First-principles data

ZnO(10-10)/CaO(100) junction by r2SCAN+rVV10 -> work of separation 1.16 J/m², shortest distance across 2.05 Å, interface dipole 1.59 eV
GaP(110)/Y<sub>6</sub>WO<sub>12</sub>(01-12) junction by r2SCAN+rVV10 -> work of separation 1.27 J/m², shortest distance across 1.88 Å, interface dipole 2.38 eV
TiRu(100)/ZnSb<sub>2</sub>O<sub>6</sub>(100) junction by r2SCAN+rVV10 (remark: this method failed a lab check: work of separation) -> work of separation 4.35 J/m²
Ir(110)/V<sub>3</sub>Ge(110) junction by r2SCAN+rVV10 -> work of separation 7.67 J/m², shortest distance across 2.36 Å, contact potential 1.16 eV
Mo<sub>3</sub>B<sub>2</sub>(100)/Ba<sub>3</sub>As<sub>2</sub>O<sub>8</sub>(01-12) junction by r2SCAN+rVV10 (remark: this method failed a lab check: work of separation) -> work of separation 1.49 J/m²
Pt(100)/hexagonal NbN(10-11) junction, fit 4 by r2SCAN+rVV10 -> work of separation 5.35 J/m², shortest distance across 2.61 Å, contact potential 2.23 eV
MgAu(100)/TiN(100) junction by r2SCAN+rVV10 -> work of separation 1.43 J/m², shortest distance across 2.79 Å, contact potential 1.97 eV
Fm-3m KF(100) on I-42d CuInSe2(103) by r2SCAN+rVV10 -> work of separation 0.264 J/m², shortest distance across 2.10 Å, interface dipole -1.36 eV
Ru(0001)/ZnF<sub>2</sub>(101) junction by r2SCAN+rVV10 (remark: this method failed a lab check: work of separation) -> work of separation 1.19 J/m²
NaBr(100)/LaP(100) junction by r2SCAN+rVV10 -> work of separation 0.800 J/m², shortest distance across 2.96 Å, interface dipole -0.366 eV
SrO(100)/InP(100) junction by r2SCAN+rVV10 -> work of separation 0.826 J/m², shortest distance across 2.17 Å, interface dipole -2.26 eV
P63/mmc Mg(0001) on Fm-3m VH2(111) by r2SCAN+rVV10 -> work of separation 1.40 J/m², shortest distance across 1.95 Å, contact potential -0.711 eV
ScPd<sub>3</sub>(100)/CaS(100) junction, fit 2 by r2SCAN+rVV10 (remark: this method failed a lab check: work of separation) -> work of separation 1.30 J/m²
SrF<sub>2</sub>(111)/Ge<sub>2</sub>Sb<sub>2</sub>Te<sub>5</sub>(0001) junction, fit 2 by r2SCAN+rVV10 -> work of separation 0.231 J/m², shortest distance across 3.06 Å, interface dipole 0.0403 eV
Ti(10-10)/PbClF(001) junction by r2SCAN+rVV10 (remark: this method failed a lab check: work of separation) -> work of separation 1.70 J/m²
BeO(10-10)/GeSe(100) junction by r2SCAN+rVV10 -> work of separation 0.419 J/m², shortest distance across 2.82 Å, interface dipole 0.150 eV
Ba<sub>3</sub>P<sub>2</sub>O<sub>8</sub>(0001)/Sr<sub>3</sub>P<sub>2</sub>O<sub>8</sub>(0001) junction by r2SCAN+rVV10 -> work of separation 1.38 J/m², shortest distance across 2.75 Å, interface dipole -0.385 eV
Ni(001) in contact with Ti-terminated 211 MAX-type Ti<sub>2</sub>SC(0001) by r2SCAN+rVV10 -> work of separation 4.92 J/m², work of adhesion (at most twice the metal's surface energy) 4.92 J/m², contact angle 46.5 degrees, spacing 2.09 Å
TiN(100)/HfN(100) junction, fit 2 by r2SCAN+rVV10 -> work of separation 1.36 J/m², shortest distance across 2.38 Å, contact potential 0.668 eV
TiN(100)/Be(10-11) junction, fit 2 by r2SCAN+rVV10 -> work of separation 1.71 J/m², shortest distance across 1.74 Å, contact potential -2.32 eV
P63mc CdBr2(0001) [4H polytype] on R-3m RbHoSe2(10-14), fit 3 by r2SCAN+rVV10 -> work of separation 0.220 J/m², shortest distance across 3.47 Å, interface dipole -0.0494 eV
Al(110)/BAsO<sub>4</sub>(100) junction by r2SCAN+rVV10 (remark: this method failed a lab check: work of separation) -> work of separation 1.57 J/m²
BeF<sub>2</sub>(10-10)/NiWO<sub>4</sub>(010) junction by r2SCAN+rVV10 -> work of separation 1.27 J/m², shortest distance across 1.67 Å, interface dipole 3.06 eV
CaI<sub>2</sub>(0001)/NiPS<sub>3</sub>(001) junction by r2SCAN+rVV10 -> work of separation 0.195 J/m², shortest distance across 3.71 Å, interface dipole -0.0273 eV